Formula, Symmetry, Method, Formation energy [eV per atom]
LiPd2H, I4/mmm, r²SCAN, -0.33
tetragonal PdBaH2, No. 127, r²SCAN, -0.58
cubic CdAu2Ti, No. 225, PBEsol, -0.33
hexagonal SnIn3Tl2Ba5, No. 187, r²SCAN, -0.60
Ag3PbSeI3, R3m, r²SCAN, -0.37
tetragonal ZnAg2GeSe4, No. 82, r²SCAN+rVV10, -0.37
orthorhombic Ga2NiSc, No. 63, r²SCAN, -0.69
hexagonal Zn2Ra, No. 191, r²SCAN, -0.12
triclinic Hg2SCN, No. 2, optB88-vdW, 0.23
rhombohedral WTl6O12, No. 148, r²SCAN, -1.11
trigonal CrGaCu2O4, No. 164, r²SCAN+rVV10, -1.67
triclinic GaRuY5, No. 2, r²SCAN, -0.37